DFT results

bare (001) surface of the monoclinic polymorph of HfO₂, ordered monolayer of the sulfonic acid C12H26O3S (R-SO3H → RSO3* + H*, R = dodecyl, H* on a surface anion), 2.53 molecules per nm², 2 per cell by BEEF-vdW on rev-vdW-DF2 geometries (remark: this kind of calculation missed its lab check; such changes were mostly too negative; includes a rearrangement of the surface) -> change in work function on coating (the step in the vacuum level, with no band bending) -1.26 eV
pristine (110) facet of W, ordered monolayer of the carboxylic acid C7H6O2 (R-COOH → RCOO* + ½ H2, R = phenyl), 4.72 molecules per nm², 2 per cell by r²SCAN+rVV10 on rev-vdW-DF2 geometries (remark: this kind of calculation missed its lab check; such changes were mostly too negative) -> change in work function on coating -2.18 eV
pristine (111) facet of Au, ordered monolayer of the phosphonic acid C10H6F17O3P (R-PO(OH)2 → RPO3H* + ½ H2, R = 1H,1H,2H,2H-perfluorodecyl), 2.29 molecules per nm², 1 per cell by r²SCAN+rVV10 on rev-vdW-DF2 geometries (remark: this kind of calculation missed its lab check; such changes were mostly too negative; without the herringbone reconstruction) -> change in work function on coating 0.78 eV
bare (101)-oriented anatase TiO₂ substrate, ordered monolayer of the alcohol C12H26O (R-OH → RO* + H*, R = dodecyl, H* on a surface anion), 3.45 molecules per nm², 2 per cell by optB88-vdW on rev-vdW-DF2 geometries (remark: this kind of calculation missed its lab check; such changes were mostly too negative; protons moved, so the layer isn't quite the equation's product) -> change in work function on coating (the step in the vacuum level, with no band bending) -1.79 eV
bare (001) surface of the monoclinic polymorph of WO₃, ordered monolayer of the thiol C12H26S (R-SH → RS* + H*, R = dodecyl, H* on a surface anion), 3.69 molecules per nm², 2 per cell by r²SCAN+rVV10 on rev-vdW-DF2 geometries (remark: this kind of calculation missed its lab check; such changes were mostly too negative; protons moved, so the layer isn't quite the equation's product) -> change in work function on coating (the step in the vacuum level, with no band bending) -1.86 eV
bare α-Al2O3(0001), ordered monolayer of the carboxylic acid C13H10O2 (R-COOH → RCOO* + H*, R = biphenyl-4-yl, H* on a surface anion), 5.11 molecules per nm², 2 per cell by r²SCAN+rVV10 on rev-vdW-DF2 geometries (remark: this kind of calculation missed its lab check; such changes were mostly too negative) -> change in work function on coating (the step in the vacuum level, with no band bending) -0.96 eV
H/Si(100)-(2×1) (1 H on each dimer atom), ordered monolayer of the alkyne C6H10 (Si-H* + R-C≡CH → Si-CH=CHR*, R = butyl), 3.38 molecules per nm², 2 per cell by BEEF-vdW on rev-vdW-DF2 geometries (remark: this kind of calculation missed its lab check; such changes were mostly too negative) -> change in work function on coating (the step in the vacuum level, with no band bending) -0.89 eV
bare Cu(100), ordered monolayer of the phosphonic acid C2H7O3P (R-PO(OH)2 → RPO3H* + ½ H2, R = ethyl), 5.26 molecules per nm², 2 per cell by r²SCAN+rVV10 on rev-vdW-DF2 geometries (remark: this kind of calculation missed its lab check; such changes were mostly too negative; a proton has passed between the heads, so the equation gives their average form) -> change in work function on coating -0.91 eV
pristine (110) facet of Mo, ordered monolayer of the phosphonic acid C4H11O3P (R-PO(OH)2 → RPO3* + H2, R = butyl), 3.58 molecules per nm², 1 per cell by r²SCAN+rVV10 on rev-vdW-DF2 geometries (remark: this kind of calculation missed its lab check; such changes were mostly too negative) -> change in work function on coating -1.93 eV
(101)-oriented α-cristobalite SiO₂ with 4.9 × 10¹⁴ single ≡Si-OH groups per cm², ordered monolayer of the silanetriol C6H7F9O3Si (O-H* + R-Si(OH)3 → O-Si(OH)2R* + H2O, R = 1H,1H,2H,2H-perfluorohexyl), 2.45 molecules per nm², 1 per cell by BEEF-vdW on rev-vdW-DF2 geometries (remark: this kind of calculation missed its lab check; such changes were mostly too negative; the silanes aren't cross-linked) -> change in work function on coating (the step in the vacuum level, with no band bending) 0.72 eV
clean TiN(100), ordered monolayer of the phosphonic acid C12H27O3P (R-PO(OH)2 → RPO3* + H2, R = dodecyl), 4.48 molecules per nm², 2 per cell by optB88-vdW on rev-vdW-DF2 geometries (remark: this kind of calculation missed its lab check; such changes were mostly too negative; noisy by about 0.05 eV) -> change in work function on coating 1.86 eV
bare Ru(0001), ordered monolayer of the thiol C11H24S (R-SH → RS* + ½ H2, R = undecyl), 3.97 molecules per nm², 1 per cell by rev-vdW-DF2 (remark: this kind of calculation missed its lab check; such changes were mostly too negative) -> change in work function on coating -2.16 eV